Simulation summary

r2SCAN run on monoclinic HfO2 [P21/c], Si on Hf's site next to Si on Hf's site, charge -2 finished: Bader charge of one Hf atom 4.3 Å from the defect center = 2.63 e, Bader charge of one O atom 4.3 Å from the defect center = -1.32 e, Bader charge of one O atom 4.4 Å from the defect center = -1.30 e